DFT results

| Formula | Symmetry | Theory | Δn(ω→0) in the IPA | Zero-frequency IPA refractive index n(0) |
|---|---|---|---|---|
| GeVO4 | I41md | r2SCAN+U with independent particles and r2SCAN+U's gap, at long wavelengths | 0.059 | 2.53 |